compound	space group	method	remark	E$_f$ [eV per atom]
MoSb2	Pnnm	LAK	doubtful: it includes the strain energy of another functional's geometry	0.25